Relaxed structures from a DFT study of the reaction Zn-O + NH3 → Zn-NH2 + H-O of one molecule with one Zn-O bond in amorphous ZnSnO3

They can include metastable forms, forms that only their symmetry keeps from distorting, and reference structures, such as a clean host or a free molecule. Many lattices were held, and may come from another functional. Learned potentials proposed many of the starting structures, and made any amorphous part.

A cell of the film with the gas or its products, at a minimum along the reaction's path (3 H, 1 N, 63 O, 21 Sn and 21 Zn atoms), relaxed in r2SCAN+rVV10:
109
Lattice="10.7481 0.1436 -0.1822 0.1465 10.5261 0.0499 -0.184 0.0464 11.1782" pbc="T T T"
O 6.605 7.602 -0.06
O 6.722 2.253 0.042
Zn 6.111 5.489 0.445
O 1.488 6.56 0.573
Sn 4.841 8.275 0.642
O 9.231 3.871 0.714
O 4.462 6.338 0.682
O 0.042 1.122 0.782
O 5.708 10.127 0.933
Zn 7.934 8.574 1.113
Sn 2.95 5.195 1.181
O 9.13 6.821 1.279
O 1.448 3.746 1.388
O 3.219 1.325 1.571
Sn 7.799 2.867 1.659
Sn 0.145 7.773 1.656
O 6.98 4.755 1.997
O 1.309 9.423 1.977
Zn 5.091 1.189 2.072
O 4.117 3.761 2.113
O 9.462 9.269 2.108
Sn 10.473 0.362 2.455
O 8.812 1.452 2.508
O 6.696 7.661 2.534
O 4.005 8.512 2.45
Zn 2.882 10.235 2.719
Sn 2.481 2.816 2.94
O 6.358 2.311 2.986
O 2.951 5.734 3.114
Sn 7.988 6.161 3.112
O 1.176 1.401 3.421
O 9.589 5.055 3.442
Zn 5.455 4.066 3.486
O 0.706 7.199 3.519
O 4.706 0.167 3.783
Sn 5.625 8.834 3.77
Sn 2.79 7.431 4.061
H 8.815 2.092 4.212
H 9.313 3.684 4.178
O 7.19 9.866 4.415
O 3.664 2.569 4.536
O 8.72 7.445 4.522
O 10.417 10.504 4.472
O 6.762 5.034 4.646
O 2.596 9.359 4.57
Zn 6.524 1.244 4.66
O 1.309 3.858 4.718
N 9.266 2.823 4.772
Sn 0.282 5.633 4.785
O 4.742 7.479 4.876
Zn 0.381 2.078 5.194
Sn 8.967 9.382 5.193
Zn 3.534 0.704 5.324
H 8.703 3.079 5.578
O 1.97 6.401 5.629
Zn 2.97 3.926 5.789
Zn 1.216 9.7 5.832
O 5.985 2.482 6.008
O 8.138 0.643 6.182
O 1.712 0.986 6.199
Zn 8.3 6.639 6.234
O 10.032 5.768 6.396
O 10.593 8.711 6.352
Sn 6.34 4.336 6.572
O 4.354 5.005 6.581
Zn 4.678 6.953 6.761
O 4.653 0.126 6.901
O 8.066 8.623 6.953
O 6.708 6.281 7.203
O 10.572 2.6 7.339
O 3.346 8.266 7.273
Zn 6.744 10.104 7.263
Zn 1.847 7.055 7.41
O 8.128 3.692 7.56
Sn 8.739 1.718 7.736
Zn 4.981 1.93 7.689
O 3.108 2.886 7.673
Zn 10.048 4.498 7.815
Sn 1.577 1.677 8.111
Sn 9.752 8.504 8.185
O 1.992 5.338 8.406
O 5.584 3.665 8.49
O 6.909 1.146 8.561
Sn 3.931 9.636 8.556
O 9.833 10.493 8.556
Sn 3.822 4.662 8.736
O 2.015 10.327 8.748
O 4.705 6.493 8.941
O 0.775 7.659 8.903
O 5.931 9.134 8.931
Sn 6.617 7.073 9.158
O 8.639 7.259 9.261
O 4.296 0.97 9.623
Zn 7.191 3.401 9.618
O 10.327 4.838 9.745
O 9.109 2.204 9.755
Zn 1.028 6.009 9.924
O 1.384 2.262 10.02
O 7.12 5.269 10.151
Zn 1.536 8.992 10.234
Sn 6.123 0.477 10.334
O 3.408 8.85 10.404
Sn 9.527 0.286 10.492
O 3.436 4.107 10.652
O 10.516 9.006 10.76
Zn 3.158 2.14 10.926
Zn 8.896 5.74 10.87
O 7.927 10.067 10.914
Sn -0.081 3.067 11.15

A cell of the film with the gas or its products, at a minimum along the reaction's path (3 H, 1 N, 63 O, 21 Sn and 21 Zn atoms), relaxed in r2SCAN+rVV10:
109
Lattice="10.7481 0.1436 -0.1822 0.1465 10.5261 0.0499 -0.184 0.0464 11.1782" pbc="T T T"
O 6.746 2.269 0.038
O 6.589 7.624 -0.045
Zn 6.092 5.527 0.439
O 4.431 6.353 0.636
O 1.498 6.521 0.567
O 9.229 3.872 0.706
Sn 4.821 8.294 0.658
O 0.03 1.104 0.814
O 5.686 10.148 0.955
Zn 7.94 8.554 1.141
Sn 2.97 5.165 1.165
O 9.125 6.836 1.271
O 1.43 3.739 1.39
O 3.204 1.298 1.57
Sn 7.758 2.952 1.64
Sn 0.153 7.73 1.637
O 1.375 9.358 1.94
O 4.138 3.693 2.029
O 6.93 4.788 1.987
Zn 5.081 1.192 2.142
O 9.501 9.292 2.1
Sn 10.598 0.289 2.455
O 8.977 1.594 2.535
O 4.033 8.461 2.479
O 6.709 7.717 2.583
Zn 2.922 10.185 2.79
Sn 2.474 2.802 2.912
O 6.427 2.274 2.993
O 3.052 5.649 3.127
Sn 7.886 6.147 3.178
O 9.48 5.02 3.444
O 1.221 1.365 3.455
H 8.932 1.875 3.518
O 0.729 7.076 3.462
Zn 5.33 3.948 3.588
O 4.538 0.166 3.779
Sn 5.621 8.913 3.819
Sn 2.813 7.346 4.062
H 9.101 3.592 4.235
O 7.203 9.985 4.4
O 3.718 2.772 4.504
O 8.728 7.431 4.534
O 2.497 9.222 4.548
O 10.395 10.519 4.465
O 6.686 5.02 4.643
O 1.228 3.811 4.677
Zn 7.129 1.555 4.755
N 9.051 2.719 4.793
Sn 0.207 5.58 4.75
O 4.776 7.502 4.9
Zn 0.24 2.067 5.171
Sn 8.958 9.366 5.185
Zn 3.663 0.95 5.372
O 1.958 6.274 5.611
H 8.758 3.102 5.692
Zn 2.874 4.098 5.756
Zn 1.25 9.738 5.854
O 5.98 2.489 6.014
O 1.748 1.035 6.149
O 8.168 0.589 6.28
Zn 8.305 6.642 6.266
O 10.599 8.732 6.344
O 10.025 5.761 6.399
Sn 6.324 4.343 6.592
O 4.346 5.032 6.593
Zn 4.687 6.976 6.775
O 4.656 0.148 6.917
O 8.058 8.604 6.943
O 6.713 6.272 7.22
O 10.57 2.591 7.325
O 3.323 8.26 7.275
Zn 6.739 10.12 7.262
Zn 1.822 7.044 7.365
O 3.117 2.904 7.649
O 8.122 3.686 7.623
Zn 5 1.941 7.735
Sn 8.757 1.718 7.795
Zn 10.055 4.495 7.821
Sn 1.595 1.692 8.079
Sn 9.752 8.501 8.171
O 1.966 5.33 8.375
O 5.57 3.687 8.505
Sn 3.926 9.638 8.546
O 6.912 1.16 8.598
O 9.829 10.476 8.586
Sn 3.803 4.677 8.719
O 2.009 10.332 8.708
O 4.7 6.507 8.941
O 0.774 7.651 8.885
O 5.934 9.143 8.927
Sn 6.61 7.089 9.17
O 8.632 7.277 9.266
O 4.297 0.978 9.627
Zn 7.18 3.431 9.613
O 10.327 4.832 9.749
O 9.14 2.178 9.791
Zn 1.036 6.003 9.912
O 1.373 2.23 10.011
O 7.119 5.291 10.163
Zn 1.536 8.993 10.205
Sn 6.115 0.481 10.359
O 3.407 8.876 10.401
Sn 9.535 0.252 10.518
O 3.388 4.106 10.619
O 10.527 8.977 10.759
Zn 3.149 2.13 10.936
Zn 8.902 5.754 10.87
O 7.919 10.094 10.986
Sn -0.08 3.052 11.145

A cell of the film after the reaction (3 H, 1 N, 63 O, 21 Sn and 21 Zn atoms), relaxed in r2SCAN+rVV10:
109
Lattice="10.7481 0.1436 -0.1822 0.1465 10.5261 0.0499 -0.184 0.0464 11.1782" pbc="T T T"
O 6.581 7.611 -0.058
O 6.685 2.282 0.022
Zn 6.093 5.532 0.434
O 4.425 6.346 0.612
O 1.516 6.508 0.556
Sn 4.815 8.287 0.647
O 0.058 1.082 0.815
O 9.253 3.805 0.789
O 5.669 10.149 0.964
Zn 7.967 8.493 1.112
Sn 2.981 5.149 1.166
O 9.143 6.801 1.238
O 1.426 3.744 1.387
O 3.167 1.281 1.576
Sn 7.709 2.935 1.629
Sn 0.168 7.689 1.625
O 1.376 9.331 1.925
O 4.122 3.655 2.025
O 6.921 4.784 1.977
O 9.514 9.21 2.119
Zn 5.04 1.213 2.161
O 8.71 1.239 2.224
Sn 10.587 0.243 2.442
O 4.05 8.448 2.477
H 8.063 0.63 2.646
O 6.714 7.687 2.562
Zn 2.927 10.151 2.768
Sn 2.439 2.794 2.918
O 6.408 2.279 3.004
O 3.128 5.644 3.132
Sn 7.863 6.12 3.206
O 1.136 1.391 3.421
O 9.483 5.032 3.432
O 0.765 7.03 3.439
Zn 5.288 3.944 3.6
O 4.532 0.149 3.775
Sn 5.664 8.929 3.788
H 9.127 3.424 4.014
Sn 2.839 7.336 4.066
O 7.297 10.045 4.197
O 10.375 10.514 4.449
O 3.7 2.743 4.497
O 8.694 7.426 4.545
O 2.478 9.214 4.532
O 6.659 5.013 4.636
O 1.23 3.795 4.662
Sn 0.214 5.562 4.744
Zn 7.294 1.706 4.768
N 9.041 2.73 4.773
O 4.808 7.548 4.908
Zn 0.185 2.016 5.136
Sn 8.934 9.367 5.178
Zn 3.657 0.925 5.363
H 8.908 3.391 5.548
O 1.958 6.27 5.607
Zn 2.866 4.057 5.767
Zn 1.239 9.72 5.848
O 5.982 2.488 6.003
O 1.724 1.025 6.129
O 8.131 0.562 6.285
Zn 8.32 6.641 6.288
O 10.573 8.74 6.342
O 10.028 5.743 6.396
Sn 6.31 4.339 6.591
O 4.332 5.031 6.583
Zn 4.684 6.973 6.768
O 4.641 0.141 6.916
O 8.031 8.604 6.933
O 6.709 6.261 7.213
O 10.548 2.588 7.321
O 3.307 8.246 7.272
Zn 6.718 10.122 7.28
Zn 1.806 7.03 7.363
O 3.097 2.898 7.632
O 8.106 3.687 7.639
Zn 4.985 1.936 7.718
Sn 8.739 1.72 7.783
Zn 10.036 4.491 7.835
Sn 1.574 1.683 8.061
Sn 9.736 8.515 8.175
O 1.947 5.319 8.378
O 5.544 3.678 8.495
Sn 3.912 9.627 8.542
O 6.898 1.162 8.604
O 9.812 10.486 8.593
Sn 3.786 4.671 8.717
O 1.995 10.323 8.69
O 4.697 6.495 8.932
O 0.756 7.646 8.879
O 5.918 9.13 8.924
Sn 6.607 7.075 9.161
O 8.626 7.256 9.237
O 4.279 0.964 9.623
Zn 7.152 3.413 9.596
O 9.123 2.176 9.802
O 10.313 4.811 9.769
Zn 1.016 5.999 9.91
O 1.368 2.221 9.997
O 7.119 5.27 10.162
Zn 1.517 9.004 10.194
Sn 6.097 0.477 10.366
O 3.39 8.871 10.398
Sn 9.505 0.257 10.534
O 3.383 4.088 10.616
O 10.51 8.98 10.753
Zn 3.138 2.113 10.935
Zn 8.894 5.697 10.885
O 7.897 10.054 10.963
Sn -0.076 3.027 11.151

A cell of the film with the gas or its products, at a minimum along the reaction's path (3 H, 1 N, 63 O, 21 Sn and 21 Zn atoms), relaxed in r2SCAN+rVV10:
109
Lattice="10.8357 0.1535 0.0463 0.1577 10.8303 0.1235 0.0515 0.1211 10.7823" pbc="T T T"
Zn 6.072 4.752 0.204
O 0.925 6.576 0.176
Sn 9.21 2.722 0.273
O 4.459 9 0.282
O 5.171 0.931 0.385
Sn 0.843 4.556 0.405
Sn 3.823 2.418 0.662
O 8.846 6.696 0.678
O 7.346 10.373 0.683
Zn 3.88 7.19 0.771
Zn 7.674 8.327 0.782
O 9.662 9.125 0.883
O 2.73 4.2 1.015
O 7.602 3.986 1.088
O 0.284 2.789 1.276
Zn 1.902 10.529 1.435
O 5.215 5.917 1.612
Sn 10.565 7.531 1.679
Sn 5.428 10.036 1.696
Sn 9.211 10.857 1.738
O 8.444 1.85 1.972
Zn 8.738 5.188 2.026
O 2.736 1.554 2.291
O 4.857 3.176 2.281
O 2.839 6.732 2.344
O 6.445 8.388 2.331
O 10.756 5.602 2.445
Zn 6.793 2.858 2.468
O 0.152 0.324 2.668
Sn 3.646 4.828 2.701
O 3.307 9.87 2.785
O 0.676 8.565 2.999
Sn 0.94 2.203 3.104
O 5.482 0.256 3.269
N 9.116 7.671 3.324
Sn 5.963 6.713 3.421
H 8.473 6.866 3.408
H 8.566 8.538 3.386
O 7.576 5.479 3.582
O 8.747 10.284 3.616
O 2.081 3.91 3.663
Sn 2.491 8.139 3.775
Sn 3.645 0.765 3.978
O 10.341 3.452 4.074
H 9.634 7.608 4.206
O 4.794 5.231 4.301
O 4.408 7.966 4.342
Zn 7.145 0.466 4.389
O 7.083 2.424 4.365
Sn 0.52 5.014 4.452
Sn 10.605 10.183 4.557
O 1.808 1.281 4.802
O 1.823 6.533 4.839
Zn 8.857 2.725 4.965
Zn 5.685 3.625 5.056
O 6.793 7.505 5.103
O 4.337 2.216 5.292
O 1.597 9.425 5.259
O 9.766 0.956 5.515
O 9.922 6.167 5.484
Zn 7.987 6.046 5.673
Sn 5.454 8.84 5.814
O 4.049 10.389 5.862
O 9.816 9.007 5.979
Zn 2.631 2.893 6.078
O 6.77 10.305 6.101
O 1.218 4.204 6.267
O 6.706 4.707 6.443
Zn 2.55 5.831 6.503
O 8.672 2.921 6.931
Sn 2.173 10.493 6.88
Zn 4.786 0.979 7.001
Zn 5.391 5.935 7.122
Sn 10.342 7.409 7.105
Zn 8.168 9.416 7.14
O 3.889 4.76 7.267
O 5.038 7.746 7.382
Sn 9.662 1.259 7.533
O 2.741 1.412 7.504
O 8.259 7.512 7.468
O 1.451 7.011 7.552
O 0.447 10.604 7.904
O 5.982 2.025 8.021
Zn 0.227 4.169 7.99
Sn 7.191 3.576 8.091
O 9.826 5.722 8.166
O 2.836 9.328 8.36
O 8.454 10.831 8.5
O 10.665 2.525 8.678
O 5.381 10.429 8.789
O 10.428 8.28 9.049
Zn 1.651 2.053 9.089
Zn 3.523 4.902 9.193
O 7.02 5.238 9.181
Zn 5.305 8.401 9.186
O 1.717 4.118 9.385
Sn 8.527 6.643 9.397
Sn 1.73 7.88 9.376
Sn 6.655 0.709 9.551
O 7.823 2.406 9.695
O 3.497 6.868 9.716
Zn 3.576 10.46 9.81
O 7.019 7.891 9.892
Zn 10.571 10.101 9.869
O 4.803 3.74 10.111
O 2.594 1.206 10.512
O 9.885 4.621 10.476
O 9.95 0.92 10.737
O 1.535 9.433 10.738

A cell of the film after the reaction (3 H, 1 N, 63 O, 21 Sn and 21 Zn atoms), relaxed in r2SCAN+rVV10:
109
Lattice="10.8357 0.1535 0.0463 0.1577 10.8303 0.1235 0.0515 0.1211 10.7823" pbc="T T T"
Zn 6.161 4.793 0.199
O 0.995 6.632 0.188
Sn 9.204 2.817 0.313
O 4.438 9.063 0.319
O 5.224 0.99 0.388
Sn 0.865 4.602 0.431
O 8.956 6.74 0.5
O 7.37 10.372 0.644
Sn 3.87 2.469 0.691
Zn 7.719 8.337 0.739
Zn 3.95 7.22 0.793
O 9.706 9.18 0.85
O 2.753 4.228 1.05
O 7.75 4.164 1.118
O 0.272 2.834 1.293
Zn 1.928 10.586 1.434
O 5.264 5.926 1.654
Sn 10.582 7.569 1.668
Sn 5.495 10.077 1.661
Sn 9.223 10.903 1.716
O 8.382 1.881 1.952
Zn 8.698 5.519 2.127
O 2.743 1.584 2.291
O 4.888 3.223 2.329
O 6.449 8.395 2.297
O 10.871 5.607 2.402
O 2.894 6.772 2.367
Zn 6.849 3.029 2.507
O 0.14 0.346 2.657
Sn 3.639 4.855 2.748
O 3.229 9.895 2.845
N 8.975 7.35 3.046
Sn 0.931 2.225 3.109
H 8.372 8.17 3.132
O 0.643 8.55 3.057
O 5.464 0.236 3.265
Sn 5.947 6.76 3.429
O 7.269 5.083 3.521
O 8.739 10.231 3.557
O 2.083 3.914 3.706
Sn 2.492 8.161 3.802
Sn 3.624 0.747 3.972
H 9.347 7.195 3.989
O 10.321 3.48 4.077
Zn 7.161 0.465 4.316
O 4.447 8.01 4.325
O 7.078 2.415 4.396
H 7.551 4.938 4.44
O 4.746 5.29 4.381
Sn 0.502 5.046 4.455
Sn 10.579 10.128 4.507
O 1.787 1.281 4.801
O 1.839 6.54 4.854
Zn 8.872 2.668 4.963
Zn 5.621 3.592 5.04
O 6.839 7.458 5.085
O 4.298 2.209 5.282
O 1.576 9.409 5.289
O 9.902 6.262 5.449
O 9.76 0.925 5.485
Sn 5.492 8.865 5.798
O 4.057 10.386 5.859
Zn 2.553 2.878 6.049
O 9.796 9.03 5.982
Zn 8.039 6.298 6.114
O 6.79 10.328 6.058
O 1.176 4.231 6.279
O 6.769 4.749 6.386
Zn 2.534 5.773 6.508
O 8.697 2.929 6.924
Zn 5.299 5.914 6.918
Sn 2.186 10.497 6.879
Zn 4.778 1 6.995
Sn 10.445 7.499 7.1
Zn 8.213 9.547 7.123
O 3.891 4.71 7.273
O 5.084 7.726 7.327
Sn 9.726 1.284 7.499
O 2.768 1.415 7.488
O 8.264 7.662 7.533
O 1.517 6.997 7.582
O 0.458 10.582 7.884
O 5.987 2.05 7.999
O 9.762 5.787 8.034
Sn 7.208 3.588 8.059
Zn 0.2 4.243 8.083
O 2.886 9.347 8.359
O 8.487 10.908 8.502
O 10.789 2.533 8.563
O 5.418 10.44 8.795
O 10.517 8.331 9.021
Zn 1.74 2.136 9.076
O 7.055 5.238 9.143
Zn 3.584 4.954 9.208
Zn 5.276 8.386 9.155
O 1.774 4.188 9.4
Sn 8.505 6.668 9.354
Sn 1.782 7.921 9.396
Sn 6.678 0.759 9.543
O 7.805 2.48 9.725
O 3.577 6.93 9.722
Zn 3.601 10.507 9.813
O 6.926 7.809 9.942
Zn 10.62 10.167 9.873
O 4.855 3.803 10.153
O 10 4.59 10.303
O 2.653 1.274 10.506
O 9.94 1.003 10.72
O 1.578 9.511 10.727

A cell of the film after the reaction (3 H, 1 N, 63 O, 21 Sn and 21 Zn atoms), relaxed in r2SCAN+rVV10:
109
Lattice="10.7481 0.1436 -0.1822 0.1465 10.5261 0.0499 -0.184 0.0464 11.1782" pbc="T T T"
H 6.711 2.31 0.473
Zn 6.151 5.465 0.482
O 1.499 6.524 0.502
Sn 4.718 8.237 0.504
O 4.439 6.261 0.575
O 0.072 1.146 0.724
O 9.312 3.979 0.749
O 5.712 10.055 0.749
Zn 7.826 8.518 0.912
O 8.206 1.435 1.037
Sn 2.947 5.093 1.043
O 9.095 6.938 1.032
O 3.291 1.179 1.275
O 1.443 3.653 1.262
Sn 10.808 7.908 1.28
H 7.872 0.736 1.623
O 9.329 9.615 1.619
O 1.239 9.341 1.788
Zn 5.209 1.157 1.917
O 4.208 3.599 1.864
O 6.974 4.788 2.035
Sn 8.378 3.234 2.325
O 3.955 8.4 2.332
Sn 10.522 0.382 2.4
Sn 2.551 2.602 2.601
O 6.702 7.807 2.581
Zn 2.857 10.105 2.578
O 6.627 2.231 2.984
O 2.97 5.52 3.018
O 1.448 1.123 3.317
O 9.584 1.988 3.336
O 0.564 6.955 3.277
Sn 7.551 6.162 3.427
Zn 5.27 3.736 3.534
O 4.534 0.194 3.553
O 9.111 4.855 3.56
Sn 5.454 8.888 3.772
Sn 2.691 7.233 3.909
O 10.434 9.93 4.161
O 3.565 2.714 4.331
O 2.527 9.134 4.402
O 6.425 4.947 4.612
Sn 0.006 5.536 4.646
Zn 6.941 1.364 4.729
O 0.97 3.769 4.68
O 8.632 7.357 4.658
O 4.673 7.378 4.755
O 6.943 9.825 4.803
Zn 0.136 2.037 5.024
Zn 3.426 0.856 5.145
Sn 8.929 9.357 5.279
Zn 2.711 4.074 5.54
O 1.795 6.242 5.46
Zn 1.214 9.538 5.712
O 8.557 0.886 5.829
O 5.817 2.463 5.825
O 1.528 0.909 5.977
O 10.033 5.775 6.359
Sn 6.202 4.292 6.541
O 4.171 4.955 6.46
O 10.529 8.769 6.482
Zn 8.383 6.697 6.604
Zn 4.473 6.893 6.65
O 4.551 10.564 6.733
O 8.038 8.78 7.044
Zn 6.451 9.933 7.012
O 10.462 2.643 7.09
O 6.574 6.283 7.09
O 3.065 8.146 7.105
Zn 1.446 7.026 7.205
Zn 4.815 1.859 7.494
O 2.933 2.808 7.471
O 7.948 3.671 7.492
Sn 8.641 1.752 7.645
Zn 10.493 4.526 7.718
Sn 1.402 1.588 7.892
O 6.764 0.978 8.179
O 1.723 5.228 8.229
O 5.394 3.606 8.354
Sn 9.67 8.698 8.414
Sn 3.701 9.524 8.351
Sn 3.609 4.583 8.535
O 9.633 0.175 8.563
O 1.828 10.261 8.574
O 5.68 9.001 8.73
O 4.517 6.409 8.801
O 0.683 7.634 8.883
O 8.519 7.138 8.999
Sn 6.443 6.992 9.057
O 4.099 0.833 9.332
Zn 7.113 3.44 9.458
O 8.911 2.291 9.721
O 10.285 4.835 9.666
O 1.213 2.222 9.796
Zn 0.998 6.024 9.871
Sn 5.949 0.349 10.01
O 7.021 5.257 10.081
Zn 1.41 9.089 10.178
O 3.271 8.834 10.29
O 7.753 9.828 10.384
O 3.274 4.013 10.462
O 10.342 9.086 10.547
Zn 2.968 1.972 10.647
Sn 9.2 0.394 10.675
Zn 8.834 5.747 10.72
N 6.012 2.334 10.775
H 5.13 2.853 10.839
Sn 10.575 3.197 10.834
O 6.299 7.589 11.017

A cell of the film with the gas or its products, at a minimum along the reaction's path (3 H, 1 N, 63 O, 21 Sn and 21 Zn atoms), relaxed in r2SCAN+rVV10:
109
Lattice="10.7481 0.1436 -0.1822 0.1465 10.5261 0.0499 -0.184 0.0464 11.1782" pbc="T T T"
H 5.844 2.171 -0.045
Zn 6.222 5.387 0.576
Sn 4.76 8.1 0.637
O 10.527 1.378 0.711
O 1.63 6.594 0.656
O 5.938 9.812 0.742
H 4.754 3.155 0.771
O 9.299 3.905 0.777
O 4.551 6.16 0.968
O 9.182 6.991 1.039
Zn 7.863 8.445 0.958
O 3 0.935 1.296
Sn 2.915 5.111 1.296
O 1.428 3.634 1.48
Sn 0.194 7.672 1.514
O 8.777 10.207 1.619
Zn 6.825 0.7 1.685
O 1.033 9.374 2.028
O 4.135 3.598 2.061
O 7.035 4.848 2.166
O 3.895 8.386 2.421
Sn 10.358 0.417 2.522
Sn 8.504 3.458 2.516
Sn 2.597 2.373 2.598
O 6.687 7.831 2.684
Zn 2.803 10.061 2.659
O 6.883 2.17 2.949
O 2.985 5.507 3.299
O 0.592 6.938 3.362
O 1.303 1.13 3.466
O 9.55 2.059 3.473
O 4.565 0.237 3.622
Zn 5.284 3.376 3.692
O 9.082 4.99 3.711
Sn 7.379 6.184 3.654
Sn 5.431 8.959 3.853
Sn 2.711 7.298 4.041
O 10.33 9.776 4.161
O 3.485 2.643 4.403
O 2.548 9.192 4.524
Sn 10.729 5.768 4.616
O 6.379 4.775 4.682
Zn 7.084 1.317 4.774
O 0.928 3.878 4.796
O 8.583 7.312 4.822
O 4.736 7.389 4.841
O 6.983 9.791 4.922
Zn 0.319 2.094 5.085
Zn 3.491 0.815 5.249
Zn 2.779 4.364 5.198
Sn 8.955 9.267 5.447
O 1.782 6.346 5.561
Zn 1.147 9.588 5.749
O 5.821 2.345 5.815
O 8.676 0.815 5.87
O 1.587 0.886 6.12
O 4.17 4.813 6.513
O 10.053 5.781 6.504
Sn 6.197 4.159 6.617
O 10.586 8.751 6.627
Zn 4.495 6.767 6.715
Zn 8.403 6.621 6.807
O 4.583 10.459 6.816
Zn 6.461 9.835 6.965
O 6.567 6.153 7.134
O 10.565 2.626 7.187
O 3.102 8 7.22
O 8.078 8.713 7.2
Zn 1.362 7.071 7.334
O 7.973 3.562 7.461
Zn 4.909 1.723 7.647
Sn 8.765 1.691 7.655
Zn 10.636 4.505 7.801
O 3.086 2.59 7.877
Sn 1.435 1.502 8.056
O 1.727 5.173 8.075
O 6.874 0.85 8.176
Sn 3.762 9.376 8.423
O 5.479 3.514 8.486
Sn 3.549 4.489 8.561
Sn 9.606 8.642 8.67
O 5.752 8.77 8.706
O 1.937 10.178 8.705
O 9.885 10.67 8.699
O 4.543 6.246 8.886
O 8.539 6.917 9.018
Sn 6.46 6.781 9.123
O 0.637 7.548 9.097
O 4.339 0.534 9.419
Zn 7.343 3.314 9.495
O 9.111 2.356 9.655
O 10.435 4.827 9.793
O 1.352 2.06 10.01
Zn 1.288 5.895 9.951
Sn 6.318 10.429 9.957
O 7.07 5.063 10.194
O 8.031 9.405 10.166
H 4.994 3.423 10.291
Zn 1.457 9.039 10.262
O 3.333 8.671 10.385
O 2.772 4.588 10.487
Sn 9.088 0.441 10.689
Zn 3.176 1.597 10.696
Zn 8.912 5.703 10.75
O 10.425 9.161 10.77
O 7.146 1.372 10.979
N 4.797 2.754 11.029
Sn -0.028 3.047 11.12
O 6.327 7.428 11.059

A cell of the film with the gas or its products, at a minimum along the reaction's path (3 H, 1 N, 63 O, 21 Sn and 21 Zn atoms), relaxed in r2SCAN+rVV10:
109
Lattice="10.7481 0.1436 -0.1822 0.1465 10.5261 0.0499 -0.184 0.0464 11.1782" pbc="T T T"
O 7.454 1.257 -0.08
N 5.534 3.073 0.042
H 6.332 2.423 0.083
Zn 6.073 4.949 0.484
O 10.581 1.394 0.729
O 1.693 6.622 0.669
Sn 4.881 8.052 0.728
H 4.863 2.883 0.81
O 9.304 3.923 0.804
O 5.978 9.828 0.818
O 4.646 6.116 1.001
Zn 7.919 8.445 0.971
O 9.238 7.006 1.105
O 3.036 0.945 1.345
Sn 2.977 5.105 1.312
O 1.429 3.673 1.499
Sn 0.247 7.688 1.554
O 8.853 10.155 1.676
Zn 6.906 0.663 1.763
O 4.115 3.538 2.074
O 7.097 4.895 2.117
O 1.087 9.39 2.061
Sn 10.389 0.419 2.55
Sn 8.509 3.481 2.543
O 3.922 8.367 2.467
Sn 2.563 2.397 2.633
O 6.672 7.863 2.694
Zn 2.853 10.063 2.724
O 6.897 2.181 2.978
O 3.035 5.498 3.32
O 0.641 6.94 3.393
O 1.319 1.131 3.518
O 9.567 2.07 3.477
Sn 7.394 6.202 3.617
O 4.541 0.238 3.68
Zn 5.271 3.353 3.709
O 9.099 5.002 3.752
Sn 5.448 8.977 3.907
Sn 2.759 7.289 4.063
O 10.367 9.789 4.202
O 3.477 2.644 4.44
O 6.372 4.8 4.649
O 2.569 9.177 4.561
Zn 7.116 1.362 4.809
O 0.953 3.868 4.811
Sn 0.016 5.619 4.813
O 8.562 7.343 4.826
O 4.754 7.417 4.912
O 6.995 9.841 4.945
Zn 0.301 2.093 5.13
Zn 2.807 4.366 5.236
Zn 3.501 0.839 5.308
Sn 8.964 9.288 5.459
O 1.826 6.341 5.59
O 5.829 2.382 5.825
Zn 1.176 9.558 5.778
O 8.707 0.848 5.889
O 1.587 0.857 6.185
O 4.185 4.861 6.54
O 10.094 5.833 6.518
Sn 6.202 4.216 6.592
O 10.599 8.764 6.664
Zn 8.422 6.655 6.81
Zn 4.477 6.827 6.785
O 4.599 10.517 6.898
Zn 6.489 9.89 7.016
O 10.574 2.675 7.179
O 6.594 6.188 7.158
O 8.096 8.77 7.213
O 3.078 8.096 7.293
O 8.001 3.598 7.398
Zn 1.381 7.063 7.351
Sn 8.783 1.716 7.679
Zn 4.956 1.773 7.69
Zn 10.647 4.55 7.825
O 3.111 2.62 7.889
Sn 1.439 1.562 8.071
O 1.761 5.181 8.117
O 6.903 0.894 8.232
O 5.519 3.56 8.488
Sn 3.816 9.428 8.505
Sn 3.601 4.513 8.6
O 9.821 0.188 8.662
Sn 9.654 8.677 8.675
O 5.786 8.843 8.744
O 4.567 6.307 8.89
O 8.595 6.967 8.997
O 2.08 10.349 9
O 0.689 7.558 9.116
Sn 6.502 6.834 9.157
Zn 7.425 3.496 9.377
O 4.412 0.656 9.546
O 9.091 2.405 9.657
O 10.436 4.875 9.819
O 1.311 2.155 10.008
Zn 1.32 5.878 9.983
Sn 6.373 10.462 10.046
O 7.154 5.169 10.181
O 8.1 9.431 10.156
H 4.917 2.978 10.314
Zn 1.539 8.883 10.34
O 2.842 4.582 10.514
O 3.439 8.733 10.494
Sn 9.159 0.445 10.705
Zn 2.828 1.059 10.671
Zn 8.926 5.767 10.808
O 10.485 9.162 10.794
O 6.4 7.501 11.053
Sn -0.046 3.095 11.152
